Calculated properties

MACE-MPA-0 (machine-learned potential) gives Tl₂PdCl₃Br in Amm2 (+1.6% uniaxial strain along [001]) a volume of 35.1 Å³ per atom. rVV10 gives TaSnS₂Se₂ in P3m1 a lowest optical phonon at the zone centre (negative if imaginary) of -46.13 cm⁻¹. DFT-PBEsol predicts that Mg₃BAsO₃ in P6₃/mmc (remark: without LO-TO splitting) has a highest zone-center phonon frequency of 1365 cm⁻¹. DFT-PBEsol gives ordered NaBr₀.₅Cl₀.₅ in Cmmm a volume of 33.5 Å³ per atom.